Calculated properties

VMo₃N₂ [C2/m, #12] by DFT-LDA => density of states within about 0.4 eV of the Fermi energy 0.565 states/eV per atom
VSi [F-43m, #216] by DFT (PBEsol) => density of states within about 0.4 eV of the Fermi energy 1.375 states/eV per atom, degree of spin polarisation around E_F 34.82 %, largest local magnetic moment (spin contribution) 0.517 μB
Pt₄SSe₄Te₃ [Pm, #6], [010], [001] shear strain component = +2.4% by r2SCAN+D3(BJ) (remark: doubtful) => density of states within about 0.4 eV of the Fermi energy 0.257 states/eV per atom
Ni2Pt2GeSi3 [Pm], at 2.5 GPa by DFT (PBEsol) => density of states within about 0.4 eV of the Fermi energy 0.277 states/eV per atom
Hf₃TaSe₇Te [P3m1, #156], [0001] axis strained uniaxially by +3% by DFT (PBEsol) => density of states within about 0.4 eV of the Fermi energy 0.286 states/eV per atom
TaPI [P-6m2], P-6m2 order with 30% unlike pairs by DFT-LDA => density of states within about 0.4 eV of the Fermi energy 0.646 states/eV per atom
Ta₃CN₂ [C2/m, #12] by DFT (PBEsol) => density of states within about 0.4 eV of the Fermi energy 0.370 states/eV per atom
VPt₂Si₃ [Pmc2₁, #26], biaxially strained by +3% in the (001) plane by DFT-LDA => density of states within about 0.4 eV of the Fermi energy 0.358 states/eV per atom, ΔE vs. the undeformed cell 26.52 meV atom⁻¹, mean in-plane stress σ_∥ (positive = tensile) 9.858 GPa
Si₆C₄SnGe [P1, #1], biaxially strained by +1% in the (001) plane by DFT (PBEsol) (remark: doubtful: it relaxed to a cell whose proportions differ from the given one's by over 8%) => density of states within about 0.4 eV of the Fermi energy 0.207 states/eV per atom, ΔE vs. the undeformed cell 2.302 meV atom⁻¹, mean in-plane stress σ_∥ (positive = tensile) 2.563 GPa
Mo₂Re₂S₅Se₃ [Cm, #8], biaxially strained by +3.6% in the (100) plane by PBE+D3(BJ) (remark: doubtful) => density of states within about 0.4 eV of the Fermi energy 0.526 states/eV per atom
MoGeSi [P21/m], +1% uniaxial strain along [100] by DFT (PBE) => density of states within about 0.4 eV of the Fermi energy 0.139 states/eV per atom, ΔE vs. the undeformed cell 1.220 meV atom⁻¹, uniaxial normal stress (compression negative) 2.592 GPa
Hf2Ta3WC6 [C2], +2% uniaxial strain along [100], other dimensions held by DFT (PBE) => density of states within about 0.4 eV of the Fermi energy 0.310 states/eV per atom, ΔE vs. the undeformed cell 7.251 meV atom⁻¹, uniaxial normal stress (compression negative) 10.68 GPa
WTa3S2Se6 [P3m1] by rVV10 (remark: doubtful) => density of states within about 0.4 eV of the Fermi energy 0.509 states/eV per atom
Ta₂Mo₂Ge₃Si₅ [Amm2, #38], using the V₂Mo₂Ge₃Si₅ cell parameters by r2SCAN meta-GGA => density of states within about 0.4 eV of the Fermi energy 0.250 states/eV per atom
GeMoO₅ [Pmn2₁, #31], [010] axis strained uniaxially by +1.5% by DFT-LDA => density of states within about 0.4 eV of the Fermi energy 0.177 states/eV per atom
Co₆HfZr₂Si₆ [C2/m, #12], biaxially strained by +1.6% in the (001) plane, cell otherwise fixed by AM05 => density of states within about 0.4 eV of the Fermi energy 0.633 states/eV per atom